Simulation summary

Q: What does HSE06 give for wurtzite-derived Mg2PN3 (+2.4% uniaxial strain along [010])?
A: The calculated lowest direct bandgap is 5.712 eV, the ΔE vs. the undeformed cell is 4.180 meV/atom and the uniaxial stress (+ tensile, − compressive) is 5.340 GPa.